DFT results

Q: What does r2SCAN+U give for Li2PuF6 (P-31m)?
A: The mean Bader charge (Li) is 0.92 e, the mean Bader charge (Pu) is 2.79 e and the mean Bader charge (F) is -0.77 e.

Q: What does r2SCAN+rVV10 give for K2Li2ThTe4 (C2/m)?
A: The nearest neighbours (Li–Te) is 2.77 Å, the nearest neighbours (Th–Te) is 3.13 Å and the nearest neighbours (K–Te) is 3.56 Å.